Computed values

- Zn(acac) adsorbed on Ru(0001), acac: acetylacetonate: rev-vdW-DF2 d_min(Zn–Ru), adsorbate Zn to surface Ru 2.44 Å, d_min(H–Ru), adsorbate H to surface Ru 1.95 Å, d_min(O–Ru), adsorbate O to surface Ru 2.20 Å, d_min(C–Ru), adsorbate C to surface Ru 2.21 Å, carbon–hydrogen bond length in the adsorbate 1.16 Å, longest C–C bond in the adsorbed species 1.50 Å